Computed values

At the HSE level, a defect pair of an yttrium substitutional on hafnium and a fluorine substitutional on oxygen (Y_Hf–F_O) in hafnium zirconate (HfZrO4) (Pc) (chemically ordered alloy, most stable configuration at every charge state) (remark: not checked against measurements) shows a min eig(P_ij), elastic dipole tensor, q = -2, E_F − E_VBM = 0 (positive for expansion) of 7.3 eV, an elastic dipole tensor, middle principal component, q = -2, E_F at VBM, positive if the defect expands the lattice of 16.0 eV and a maximum eigenvalue of the elastic dipole tensor P_ij for q = -2 and E_F = E_VBM (positive = expansive) of 24.2 eV.
At the HSE level, a defect pair of an yttrium substitutional on aluminum and a silicon substitutional on aluminum (Y_Al–Si_Al) in w-aluminium nitride (lowest formation energy configuration for each q) (remark: not checked against measurements) shows a P_min (q = 0), lowest principal value of the elastic dipole tensor P_ij (P > 0 for expansion) of 12.4 eV, a P_2 (q = 0), elastic dipole tensor eigenvalue with P_1 ≤ P_2 ≤ P_3 (positive for expansion) of 12.7 eV and an elastic dipole tensor, max. principal value (q = 0, > 0 for expansion) of 17.3 eV.
At the DD-r2SCAN level, a defect pair of a silicon substitutional on yttrium and a germanium substitutional on yttrium (Si_Y–Ge_Y) in cubic yttrium sesquioxide (lowest formation energy configuration for each q) (remark: not checked against measurements) shows a min eig(P_ij), elastic dipole tensor, q = +2, E_F − E_VBM = 0 (positive for expansion) of -30.1 eV, an elastic dipole tensor, middle principal component, q = +2, E_F at VBM, positive if the defect expands the lattice of -24.3 eV and a maximum eigenvalue of the elastic dipole tensor P_ij for q = +2 and E_F = E_VBM (positive = expansive) of -14.8 eV.
According to HSEsol, a defect pair of the zinc self-interstitial and a nitrogen substitutional on oxygen (Zn_i–N_O) in B4 zinc monoxide (lowest formation energy configuration for each q) (remark: not checked against measurements) has a min eig(P_ij), elastic dipole tensor, q = +2, E_F − E_VBM = 0 (positive for expansion) of 13.2 eV, an elastic dipole tensor, middle principal component, q = +2, E_F at VBM, positive if the defect expands the lattice of 15.7 eV and a maximum eigenvalue of the elastic dipole tensor P_ij for q = +2 and E_F = E_VBM (positive = expansive) of 18.1 eV.
At the HSE level, a defect pair of a sodium substitutional on zinc and an aluminum substitutional on zinc (Na_Zn–Al_Zn) in zinc blende ZnS (F-43m) (lowest formation energy configuration for each q) (remark: not checked against measurements) shows a P_min (q = 0), lowest principal value of the elastic dipole tensor P_ij (P > 0 for expansion) of 5.1 eV, a P_2 (q = 0), elastic dipole tensor eigenvalue with P_1 ≤ P_2 ≤ P_3 (positive for expansion) of 5.3 eV and an elastic dipole tensor, max. principal value (q = 0, > 0 for expansion) of 6.4 eV.
At the r²SCAN level, a defect pair of a strontium substitutional on zirconium and a nitrogen substitutional on oxygen (Sr_Zr–N_O) in monoclinic zirconium(IV) oxide (lowest formation energy configuration for each q) (remark: the supercell may bias an open shell's anisotropy; not checked against measurements) shows a min eig(P_ij), elastic dipole tensor, q = +2, E_F − E_VBM = 0 (positive for expansion) of 14.0 eV, an elastic dipole tensor, middle principal component, q = +2, E_F at VBM, positive if the defect expands the lattice of 17.1 eV and a maximum eigenvalue of the elastic dipole tensor P_ij for q = +2 and E_F = E_VBM (positive = expansive) of 25.9 eV.
At the r²SCAN level, a defect pair of a vacancy on the carbon sublattice and a boron substitutional on carbon (V_C–B_C) in B1 tantalum(IV) carbide (ground-state configuration along the migration path) (remark: a rival form or path lies close; not checked against measurements) shows a P_min, lowest principal value of the elastic dipole tensor P_ij (P > 0 for expansion) of 0.4 eV, a second-largest principal component of the elastic dipole tensor (positive if the defect expands the lattice) of 0.5 eV and an elastic dipole tensor, max. principal value (> 0 for expansion) of 0.5 eV.
At the HSE level, Si on Ga's site next to a vacancy of Ga in wurtzite GaN (P63mc) (in its lowest form at each charge) (remark: not checked against measurements) shows a min eig(P_ij), elastic dipole tensor, q = -1, E_F − E_VBM = 0 (positive for expansion) of -6.0 eV, an elastic dipole tensor, middle principal component, q = -1, E_F at VBM, positive if the defect expands the lattice of -2.8 eV and a maximum eigenvalue of the elastic dipole tensor P_ij for q = -1 and E_F = E_VBM (positive = expansive) of -1.2 eV.
According to GGA-PBEsol, a palladium interstitial (Pd_i) in hafnium(IV) silicate (HfSiO4) (I41/amd) (ground-state configuration along the migration path) (remark: not checked against measurements) has a P_min (q = 0), lowest principal value of the elastic dipole tensor P_ij (P > 0 for expansion) of 12.4 eV, a P_2 (q = 0), elastic dipole tensor eigenvalue with P_1 ≤ P_2 ≤ P_3 (positive for expansion) of 12.8 eV and an elastic dipole tensor, max. principal value (q = 0, > 0 for expansion) of 16.7 eV.
According to DD-r2SCAN, Cl on C's site next to Mg on Si's site in 4H-SiC (P63mc) (in its lowest form at each charge) (remark: not checked against measurements) has a P_min (q = 0), lowest principal value of the elastic dipole tensor P_ij (P > 0 for expansion) of 19.6 eV, a P_2 (q = 0), elastic dipole tensor eigenvalue with P_1 ≤ P_2 ≤ P_3 (positive for expansion) of 25.5 eV and an elastic dipole tensor, max. principal value (q = 0, > 0 for expansion) of 28.6 eV.
According to HSE, a defect pair of a hydrogen interstitial and a zirconium substitutional on aluminum (H_i–Zr_Al) in sapphire (aluminum(III) oxide) (lowest formation energy configuration for each q) (remark: not checked against measurements) has a P_min (q = 0), lowest principal value of the elastic dipole tensor P_ij (P > 0 for expansion) of 13.9 eV, a P_2 (q = 0), elastic dipole tensor eigenvalue with P_1 ≤ P_2 ≤ P_3 (positive for expansion) of 25.1 eV and an elastic dipole tensor, max. principal value (q = 0, > 0 for expansion) of 25.1 eV.
At the r²SCAN level, a defect pair of a fluorine interstitial and platinum at a substitutional site (F_i–Pt_Si) in diamond cubic elemental silicon (lowest formation energy configuration for each q) shows a min eig(P_ij), elastic dipole tensor, q = -1, E_F − E_VBM = 0 (positive for expansion) of -6.2 eV, an elastic dipole tensor, middle principal component, q = -1, E_F at VBM, positive if the defect expands the lattice of 0.5 eV and a maximum eigenvalue of the elastic dipole tensor P_ij for q = -1 and E_F = E_VBM (positive = expansive) of 16.9 eV.